Computed values

With B2GP-PLYP-D3(BJ)//ωB97X-D3(BJ), we obtain for the gas-phase dissociative ionization e⁻ + RuCpCl(CO) → RuCpCl⁺ + CO + 2 e⁻ (remark: not checked against measurements) an E_th (thermochemical, 0 K) of 9.31 eV.

Calculations on gaseous ZrH2⁻ (doublet, anion of: zirconium dihydride) with r2SCAN-D4//ωB97X-D3(BJ) yield an electronic energy of the quartet relative to the doublet of 0.00 eV.

With HISS, we obtain for a missing hafnium atom (VHf) in ferroelectric orthorhombic HfO2 (spin state with total moment 0 μB for defect charge -2 and 1 μB for defect charge -3, metastable form of the defect at charge -3) (remark: a lower electronic state was found; one charge is never the lowest (negative U); one vibration describes it poorly; from an extrapolated curve; such barriers missed their lab check, and real ones can be far lower) a ΔE_b for electron capture, q = -2 (classical, from potential energy curves along the configuration coordinate) of 0.08 eV, an E_b (Marcus), electron capture, q = -2 of 0.00 eV and an activation barrier for capture of a hole at charge -3, Marcus model of 0.17 eV.

With B2GP-PLYP-D3(BJ)//ωB97X-D3(BJ), we obtain for the gas-phase dissociative ionization e⁻ + SnMe3(OH) → SnMe3⁺ + OH + 2 e⁻ (remark: not checked against measurements) an E_th (thermochemical, 0 K) of 10.36 eV.

Calculations on the post-reaction complex of the ligand exchange NbF5 + SiH(CH3)3 → NbHF4 + SiF(CH3)3 in the gas phase (multiplicity = 1) with PBE0-D3(BJ)//ωB97X-D3(BJ) (remark: not checked against measurements) yield a ΔH_298 with respect to the isolated reactants of -23.6 kJ/mol.

Calculations on the reaction SiH2Cl2(g) → SiHCl2* + H* (dissociative adsorption) at the two atoms of one dimer (bare Si and bare Si) on clean Si(001)-2×1, with one P atom in the nearest like top site that isn't bonded to the site (2.36 nm² cell) with r2SCAN+rVV10 (remark: this method missed its lab check on barriers) yield an energy barrier measured from the adsorbed state of 0.24 eV, a TS energy vs. separated reactants of -0.21 eV, a reverse barrier of 2.20 eV and an E_a,overall (largest energy increase from any state to a later one) of 0.24 eV.

Calculations on a surface Ge atom (bonded to 3 Ge, and to Si of the adsorbate; 0.4 Å below the adsorbate-free surface's top heavy atom) beside reacted SiH2Cl2 (split into ClH2Si (on Ge) and Cl (on Ge)) on adsorbate-free Ge(100) with buckled Ge-Ge dimers in a p(2×2) arrangement (0.78 nm⁻² coverage) with r2SCAN+rVV10 (remark: other products may be lower) yield a shortest Ge–Ge bond length of 2.45 Å, a largest bonded Ge–Ge distance of 2.50 Å and a Ge–Si bond length to the adsorbate of 2.37 Å.

With HSE06 on r2SCAN geometries, we obtain for a Zn atom (bonded to 4 O; 3.81 Å from the defect) at an O vacancy holding one H (charge -1; as H on metal; the missing O was bonded to 1 Ga and 2 Zn; nearest metals Ga at 1.8 Å, Zn at 2.1 Å, In at 2.5 Å, Zn at 3.0 Å and Zn at 3.4 Å) in InGaZnO4 with an amorphous structure (remark: such values missed their lab check; a learned potential made the glass; metals trap two of the electrons, and in HSE06 such forms are almost never as stable as charge +1; includes a lasting rearrangement of the glass) a ⁶⁷Zn quadrupolar coupling constant C_Q of -17.2 MHz.

Calculations on an unsupported w-GaN(11-20) film (P6_3mc, 11 cation layers) (unpassivated) with r2SCAN+rVV10 (remark: not checked against measurements) yield a surface energy γ (mean of both faces) of 2.19 J m-2, an energy relative to bulk wurtzite (P63mc) of 355.9 meV per cation and a magnitude of the vacuum-level step across the film of 0.00 eV.

With PBEsol on rescaled r2SCAN geometries, we obtain for a free-standing 0.48 nm diameter [110] nanowire of Ag in Fm-3m (3 atoms per repeat) (remark: this method missed its lab check on elements' work functions) an electron work function of 4.57 eV.

With r2SCAN+rVV10, we obtain for wurtzite Al0.67Sc0.33N alloyed with La at 8.33% of the cation sites ((0001) film, -2% epitaxial strain, one Al28Sc16La4N48 SQS supercell, single-domain state) a clamped-ion contribution to the piezoelectric constant e33 of -0.68 C/m2, an e33^int of 2.62 C/m2 and a C33 at fixed internal atomic coordinates of 371 GPa.

Calculations on the reaction MoCl5* + SiH3* → MoCl4* + SiH3Cl* on the Si-terminated Mo3Si(110) surface with RPBE//rev-vdW-DF2 (remark: this method puts whole depositions too far uphill) yield a reaction energy for separately adsorbed reactants and products of -0.54 eV.

Calculations on chromium in an interstitial position (Cr_i) in alpha-quartz GeO2 with DD-RSH-CAM (remark: this charge state isn't settled) yield a d_NN(Cr–O) at q = +5 of 1.72 Å, a d_NN(Cr–O) at q = +3 of 2.00 Å, a d_NN(Cr–O) at q = +2 of 1.98 Å and a d_NN(Cr–O) at q = 0 of 1.86 Å.

With harmonic transition-state theory on optB88-vdW//rev-vdW-DF2, we obtain for the reaction NH3* + F* → NH2* + HF* on Ru(0001) (remark: the same calculation in rev-vdW-DF2 missed its lab check on barriers; a lower minimum lies just before the saddle) a log10 k_fwd (s⁻¹ per site, unit coverages) at 200 °C of 4.0, a log10 k_fwd (s⁻¹ per site, unit coverages) at 300 °C of 5.4 and a log10 k_fwd (s⁻¹ per site, unit coverages) at 400 °C of 6.4.

With HSE06 on r2SCAN+rVV10 geometries, we obtain for Ga-doped m-Hf0.5Zr0.5O2 (P21/c), 6.25 cat% Ga, with 1.56% compensating O vacancies (coherent with the (001) plane of the polar phase at -3% biaxial strain, in its own most stable orientation, one SQS supercell (Hf15Zr15Ga2O63)) (remark: not checked against measurements) a highest occupied electronic level measured from that of the polar Pca2_1 film, with energies lined up at the anions of -0.08 eV and a CBM position referenced to the CBM of the polar Pca21 film, using anion alignment of -0.08 eV.

Calculations on InNi2Sc in Fm-3m with PBEsol + Boltzmann transport with electron-phonon scattering (remark: the same calculation in r2SCAN missed its lab check) yield an electron-phonon resistivity ρ_e-ph at T = 295 K of 13.9 micro-ohm cm and a λ_mfp at 295 K, from ρλ/ρ_e-ph of 6.53 nm.

Calculations on the cleavage of the Si–N bond of the silicon nitride cluster model Si(NHSiH3)F2-NHSiH3 by HF in aqueous solution (3 additional explicit water molecules, 1 M etchant, associative mechanism) with r2SCAN-D4/SMD//B3LYP-D4 (remark: this method missed its lab check; in ωB97M-V/SMD it lies below a neighboring minimum, so is no barrier from that side) yield a relative Gibbs energy of TS2 (hydrogen transfer, 25 °C, separated reactants as zero) of 0.9 kJ/mol.

With r2SCAN+rVV10, we obtain for tetragonal (P42/nmc) HfO2 with Sn on 6.25% of the cation sites and uncompensated vacancies on 1.56% of the O sites (stress-free, one quasi-random Hf30Sn2O63 cell) (remark: the tetragonal cell is distorted, and is tetragonal only on average) a ρ of 10.305 g/cm³ and an effective polar phonon frequency of 223 cm^-1.

With rev-vdW-DF2, we obtain for an adlayer of iPr-dad on Si-terminated CoSi2(111) (1.49 nm² cell, iPr-dad: 1,4-diisopropyl-1,4-diazabutadiene) (remark: not checked against measurements) an average binding energy per adsorbate at 0.7 per nm², with negative meaning bound of -2.55 eV, an average binding energy per adsorbate at 1.3 per nm², with negative meaning bound of -2.46 eV and an average binding energy per adsorbate at 2.0 per nm², with negative meaning bound of -1.96 eV.

Calculations on polar orthorhombic Hf0.5Zr0.5O2 with Ce substituting for 6.25% of the cations ((001) thin film, in-plane biaxial strain -2%, one Hf15Zr15Ce2O64 quasirandom supercell, homogeneous ferroelectric switching along the polar/spacer layer-exchange path) with DFT-PBEsol (remark: not checked against measurements) yield a polarization reversal barrier of 46.0 meV per formula unit, a ΔE(reversed − initial), same dopant site occupancy of -0.5 meV per formula unit and a ½ΔP on switching, c-axis component of 57.3 μC/cm2.

Calculations on an O atom (in C4H10AlO; bonded to C and Al; accepting an H bond from O) of reacted AlMe2(OiPr) (split into C4H10AlO (on O) and CH3 (on Si)) on amorphous SiO2 with 4.1 OH per nm² (coverage 0.69 per nm²) with r2SCAN ΔSCF on r2SCAN+rVV10 geometries (remark: not checked against measurements; one small patch, and a learned potential made the glass; the surface is metastable, as it has a lower form; other products may be lower) yield an O 1s CLS vs. the central O of C–O–Al in gaseous Me2AlOiPr of 0.64 eV, an initial-state part of the O 1s shift (relative to O bonded to C and Al in gaseous AlMe2(OiPr)) of 1.37 eV and a final-state (screening) part of the O 1s shift (relative to O bonded to C and Al in gaseous AlMe2(OiPr)) of -0.73 eV.

Calculations on Nb in Im-3m (in shear on (123) along [-1-11], other stresses relaxed) with DFT (r2SCAN) (remark: the structure may change to another form before the highest stress) yield a shear force per unit deformed area at 17.5% shear strain of 5.81 GPa, a shear force per unit deformed area at 21% shear strain of 6.19 GPa, a shear force per unit deformed area at 22.8% shear strain of 6.04 GPa and a shear force per unit deformed area at 24.5% shear strain of 5.57 GPa.

Calculations on the Sn–O bond-breaking reaction of Sn(OH)3-OSn(OH)3 (SnO2 cluster model) in water with NH2OH as the O-nucleophile (3 additional explicit water molecules, 1 M etchant, pathway in which the metal first binds the incoming group) with ωB97M-V/SMD//B3LYP-D4 (remark: this method missed its lab check; the metal has fewer neighbors than in many solids, so may react far more easily than its film; the metal may hold too few waters; ωB97M-V's barriers on metals are below measured ones; forms with a further bridge, which can be much lower, were left out) yield a gas-phase ΔE_el part of the activation Gibbs energy at 25 °C of 117.9 kJ/mol, a continuum solvation correction ΔΔG_solv to the free-energy barrier at 25 °C of -57.8 kJ/mol, a zero-point energy contribution to the Gibbs free energy of activation at 25 °C of -9.0 kJ/mol, a thermal enthalpy term in the activation free energy at 25 °C of -2.8 kJ/mol and a contribution of the entropy of activation to ΔG‡ at 25 °C (−TΔS‡) of 4.6 kJ/mol.

Calculations on the reaction CoCp(CO)2* + H* → Co(CO)2* + CpH* on Al/Co-terminated CoAl(110) with harmonic transition-state theory on optB88-vdW//rev-vdW-DF2 (remark: the same calculation in rev-vdW-DF2 missed its lab check on barriers; only an estimate, as no saddle converged) yield a log10 of the backward rate constant in site⁻¹ s⁻¹ at 300 °C and unit coverages of 6.4.

Calculations on an isolated neutral Co–Hf atom pair (state: lowest found, energy reference: free atoms) with scalar-relativistic r2SCAN (remark: not checked against measurements) yield an interatomic potential at 0.7 Å of 676.8 eV, an interatomic potential at 0.8 Å of 371.9 eV and an interatomic potential at 0.9 Å of 210.2 eV.

With HSE06 (partly with r2SCAN force constants) + T-matrix and Boltzmann transport, we obtain for Pb on Si's site in 3C-SiC in F-43m (neutral, 1e20 defects/cm³) (remark: the same calculation in r2SCAN missed its lab check; from a small supercell, whose images affect the defect strongly) a mean rate of pure mass-difference scattering of phonons by defects at 2 THz of 4.6 ns⁻¹, a mean rate of pure mass-difference scattering of phonons by defects at 3 THz of 68 ns⁻¹, a mean rate of pure mass-difference scattering of phonons by defects at 4 THz of 880 ns⁻¹, a mean rate of pure mass-difference scattering of phonons by defects at 6 THz of 120 ns⁻¹, a mean rate of pure mass-difference scattering of phonons by defects at 8 THz of 64 ns⁻¹ and a mean rate of pure mass-difference scattering of phonons by defects at 12 THz of 64 ns⁻¹.

With PBEsol + Boltzmann transport with a constant mean free path, we obtain for Al2Zn2Ca in I4/mmm (at the r2SCAN equilibrium geometry) (remark: not checked against measurements) a transverse Lorentz-force magnetoresistance Δρ/ρ (mean over three axes, B × MFP = 100 T nm) of 1.4 %, a transverse Lorentz-force magnetoresistance Δρ/ρ (mean over three axes, B × MFP = 1000 T nm) of 34 %, a three-axis-averaged longitudinal orbital magnetoresistance at Bλ = 100 T·nm of 0.75 % and a three-axis-averaged longitudinal orbital magnetoresistance at Bλ = 1000 T·nm of 13 %.

With r2SCAN+rVV10//rev-vdW-DF2, we obtain for the conversion of adsorbed CCHCHCHCC and adsorbed oxygen into adsorbed CCCHCHCC and adsorbed OH on Mo(111) (remark: not checked against measurements) a reaction energy for separately adsorbed reactants and products of 0.04 eV.

Calculations on dichlorobis(cyclopentadienyl)hafnium adsorbed on a full inhibitor layer of acetic acid (bound by AcOH → C2H3O2* + ½ H2; 7.4 per nm²), less one molecule per cell, on bare W(110) (1.48 nm² cell) with r2SCAN+rVV10 yield a closest approach of the molecule's Cl to any inhibitor H atom of 2.88 Å, a height of the precursor Hf atom above the topmost heavy atom of the undisturbed layer of 4.3 Å and a net Bader charge on the adsorbed molecule of -0.12 e.

With DFT (r2SCAN), we obtain for Sn substituting for In, with H added, near the a-Al2O3/a-In3GaZn2O8 interface (at a depth of 0.0 Å in amorphous Al2O3 from interface 1) (remark: one site in one model; this method missed its lab check) an O-H bond distance, charge state +2 of 0.974 Å, an oxygen–hydrogen harmonic stretching wavenumber, charge state +2 of 3608 cm^-1, an anharmonic O–H stretching frequency, charge state +2 of 3410 cm^-1, a harmonic ν(O-D) at q = +2 of 2626 cm^-1 and an anharmonic O-D LVM wavenumber, q = +2 of 2522 cm^-1.

With hybrid DFT (HSE06), we obtain for the gallium–vacancy pair (VSi–GaSi) in c-Si (charge -1, spin 1, about C3v symmetry, nucleus: Si with 4 Si at 2.35 to 2.37 Å, 2.37 Å from the atom with the most spin, mean of 6 alike) a local spin population from Voronoi analysis of 0.044 electrons, a local s-channel spin population (PAW-sphere projection) of 0.002 electrons, a p-orbital spin population in the atom's PAW sphere of 0.011 electrons and a d-orbital spin population in the atom's PAW sphere of 0.003 electrons.

Calculations on the intrinsic stacking fault on (1 1 1) with displacement vector 1/6[1 1 -2] in fcc Al with DFT (r2SCAN) (remark: not checked against measurements) yield a stacking fault energy of 0.150 J/m².